DFT results

We ran PBEsol on Sc2InN3 (P4/mmm) (+4.5% uniaxial strain along [001]) and found that its volume per atom is 11.9 Å³/atom.
When MoWCo6 (P-6m2) is calculated with PBEsol, the calculated bandgap is 0.00 eV.
When a sheet of HfZrS2Se2 (+2% biaxial strain in its plane) is calculated with PBEsol, the E_strain is 8.623 meV per atom and the average in-plane stress (tensile positive) is 1.700 N/m.
We ran EAM (force field) on MgAl (P4/mmm) and found that its volume per atom is 18.9 Å³/atom.
We ran PET-OMat-S+D3(BJ) (machine-learned potential) on a sheet of thallium gallium ditelluride (+0.75% uniaxial strain in its plane, at right angles to a shortest lattice vector) and found that its E_strain is 0.282 meV per atom and its uniaxial membrane stress (negative in compression) is 0.303 N/m.
We ran LDA on copper(II) aluminate spinel and found that its largest local magnetic moment (spin contribution) is 0.621 μ_B.
When Pb2ZrGeO6 (Amm2) (-2.4% biaxial strain in the (100) plane) is calculated with revPBE, the E_strain is 5.094 meV per atom and the mean in-plane stress σ_∥ (positive = tensile) is -2.575 GPa.
We ran PET-OMat-S (machine-learned potential) on MgMnS2 (C2/m) (+2.25% shear strain between [001] and [010]) (remark: doubtful: it relaxed to a cell whose proportions differ from the given one's by over 8%) and found that its E_strain is 0.807 meV per atom and its σ_shear is 0.634 GPa.
We ran PBEsol on Cs4InNbBr12 (R-3m) (+0.8% uniaxial strain along [11-20]) and found that its m_h* (harmonic average over directions) is 2.228 m_0.
When KRbVF6 (F-43m) is calculated with PBE, the magnetization M is 0.11 μB per atom.
When Ni3Hg2Ga (P4/mmm) (-0.75% uniaxial strain along [110]) is calculated with PBE, the density of electronic states g(E) within roughly 0.2 eV on either side of the Fermi level is 0.566 states/eV per atom, the E_strain is 0.268 meV per atom and the uniaxial stress (+ tensile, − compressive) is -0.747 GPa.
We ran HSE06 on WTa5Cr2N8 (Cm) (on the lattice of WMo5Cr2N8) and found that its calculated bandgap is 0.00 eV.
We ran MACE-MPA-0 (machine-learned potential) on In2PAs (P-4m2) (+1% uniaxial strain along [100]) and found that its volume per atom is 28.2 Å³/atom.
When Sr2HfPbO6 (Fm-3m) is calculated with r2SCAN+rVV10, the min. optical phonon freq. at Γ (imag. as negative) is -188.6 cm^-1.
When Li2PbSi (P63/mmc) is calculated with PBEsol, the min. optical phonon freq. at Γ (imag. as negative) is -95.15 cm^-1.
When CdB2HfO6 (R-3) is calculated with HSE06@PBE, the calculated bandgap is 5.76 eV.